First-principles data

an excess chlorine atom in a-Ti₃₅Al₁₅N₅₀ (in one cell, at the most stable site, with nearby atoms Ti 2.39, Ti 2.47, Ti 2.52, Al 2.71, N 2.72, Ti 2.90, Ti 2.95 Å away, without zero-point energy) was studied in r²SCAN (remark: not checked against measurements; a most stable site has a host atom moved to another place, and a lower one may have been missed; a learned potential made the glass), where its solution energy at the most stable site (per atom, from Cl2 gas) equals -1.17 eV.